At the PBEsol+U level, rutile nickelous fluoride (biaxial ε∥ = +1.6%, (001) plane) (remark: without LO-TO splitting) shows a top optical phonon of 516 cm-1.
According to PET-OMat-S (machine-learned potential), VGeSi in I4mm, no. 107 (remark: without LO-TO splitting) has a top optical phonon of 311 cm-1.